Compound & Symmetry & Functional & Mean atomic volume [Å3/atom] \\
\hline
AuTlBr4 & C2/m & r2SCAN+rVV10 & 32.6 \\